Calculated properties

BaGaNpO6 (P312) by r²SCAN -> energy separation between the two highest valence bands 0.04 eV
CdSnGeBr6 (P-31c) by r²SCAN+rVV10 -> energy above hull (E_hull) 43 meV per atom, cohesion energy 2.74 eV per atom, crystal density 4.70 g cm⁻³, heat of formation with spin-orbit effects included -0.764 eV per atom
Rb2PoSe4 (C2/m) by r²SCAN+rVV10 -> me* at 21° from [101] 0.19 m₀, me* at 20° from [10−1] 2.0 m₀, me* along b 6.4 m₀
C9H9ClN2O2 (P-1) by r²SCAN+rVV10 -> EFG Vzz (Cl) 33.6 ×10²¹ V/m², Cl-site field-gradient asymmetry parameter 0.20, Cl quadrupolar coupling constant CQ (absolute value) 66.5 MHz, Cl NQR frequency ν_NQR (highest line) 33.4 MHz
Mg2TcGa3 (R-3m) by r²SCAN -> EFG Vzz (Mg) 0.58 ×10²¹ V/m², Mg-site field-gradient asymmetry parameter 0.00, Mg quadrupolar coupling constant CQ (absolute value) 2.79 MHz, Mg NQR frequency ν_NQR (highest line) 0.836 MHz, EFG Vzz (Tc) -2.19 ×10²¹ V/m², Tc-site field-gradient asymmetry parameter 0.00
ordered FrBr0.375Cl0.625 (R-3m) by r²SCAN+rVV10 -> formation energy from the elements -2.11 eV per atom
La8N5 (C2/m) by r²SCAN -> formation energy from the elements -1.14 eV per atom
KNaVSe3 (C2/c) by r²SCAN+rVV10 -> cell volume per atom 26.9 Å³ per atom
AgPdS4 (P2/c) by r²SCAN -> R(450 nm) 26 %, R(550 nm) 33 %, R(633 nm) 33 %, R(650 nm) 34 %
CaZr2Ir3 (P4/mmm) by r²SCAN -> density of states at the Fermi level with spin-orbit coupling 0.55 per eV per atom, binding energy per atom relative to free atoms (SOC included) 6.17 eV per atom
MgHgCd2Se4 (I-42m) by r²SCAN+rVV10 -> modulus of rigidity 14.6 GPa, modulus of elasticity in tension 40.0 GPa, Poisson's ratio 0.37, crystal density 5.69 g cm⁻³, bulk modulus 52.7 GPa, universal elastic anisotropy index 1.3
AgTi4S8 (C2/m) by r²SCAN -> DOS at the Fermi level 0.43 per eV per atom
Y4Ti3O12 (P-1) by r²SCAN -> cell volume per atom 12.6 Å³ per atom
Ba2BiAmO6 (C2/m) by r²SCAN -> density-of-states mass of conduction electrons 6.2 m₀, NC (300 K) 3.9e+20 cm^-3, CB1–CB2 separation within the CBM spin channel 0.06 eV, mh* 1.2 m₀, hole DOS effective mass 1.1 m₀, VB effective density of states at room temperature 2.7e+19 cm^-3
TiFe6Sn6 (P6/mmm) by r²SCAN -> cell volume per atom 16.8 Å³ per atom
BaAgAu2Sn (I-4m2) by r²SCAN -> mean imaginary part of the interband dielectric function from 800 to 2500 nm 28
Mg7Au2 (P-3m1) by r²SCAN -> imaginary dielectric function ε2 (interband only) at 0.5 eV 107, imaginary dielectric function ε2 (interband only) at 0.75 eV 77, imaginary dielectric function ε2 (interband only) at 1 eV 50, imaginary dielectric function ε2 (interband only) at 1.25 eV 36, imaginary dielectric function ε2 (interband only) at 1.5 eV 25, imaginary dielectric function ε2 (interband only) at 2 eV 15
SrWN3 (P1) by r²SCAN -> W 5d PDOS per atom integrated over occupied states 3.5, mean energy of the filled tungsten 5d states measured from the valence band edge -4.01 eV, N 2p PDOS per atom integrated over occupied states 4.1, mean energy of the filled nitrogen 2p states measured from the valence band edge -3.09 eV
Hf3Co2Cu (Cmmm) by r²SCAN -> magnetic moment per atom 0.21 Bohr magnetons per atom
SrAg2SiTe4 (I222) by r²SCAN+rVV10 -> modulus of rigidity 13.0 GPa, modulus of elasticity in tension 34.6 GPa, Poisson's ratio 0.33, crystal density 5.81 g cm⁻³, bulk modulus 30.9 GPa, universal elastic anisotropy index 1.1
Zr3TaRu4 (R-3m) by r²SCAN -> volume-normalized absorption cross section of a small nanosphere in water (400–700 nm) 9.4 μm²/μm³, volume-normalized absorption cross section of a small nanosphere in water (700–1350 nm) 5.2 μm²/μm³
ordered Zr0.5Ti0.5Nb2 (P2/m) by r²SCAN (remark: metallic, and in good metals electrons carry most of the heat) -> Pugh's ratio B/G 4.01, longitudinal elastic wave velocity (vl) 4.92 km s⁻¹, vt 2.13 km s⁻¹, mean sound speed 2.40 km s⁻¹, Debye characteristic temperature 270 K, minimal lattice thermal conductivity (k_min) 0.72 W/m-K
C13H19BO3 (P-1) by r²SCAN+rVV10 -> mean Bader basin volume V_Bader of C 9.3 Å3, mean Bader basin volume V_Bader of H 6.6 Å3, mean Bader basin volume V_Bader of B 2.0 Å3, mean Bader basin volume V_Bader of O 15.1 Å3
SrCu2GeS4 (Pmn21) by r²SCAN -> average Bader charge of Sr 1.57 e, average Bader charge of Cu 0.51 e, average Bader charge of Ge 1.39 e, average Bader charge of S -1.00 e